Calculated properties

Task: estimate the PBEsol+D3(BJ) result for a Br_{Te} center (3-fold site) in rhombohedral diantimony tritelluride in R3̄m (site fraction 1/21).
Answer: computed highest occupied to lowest unoccupied eigenvalue gap 0.000 eV

Q: What does PBEsol give for a V_{Cl}⁰ center in a sheet of cadmium dichloride (in-plane strain ε_xx = ε_yy = +0.8%, 36 atoms per cell) (remark: doubtful)?
A: The E_vac − E_CBM is 4.7 eV.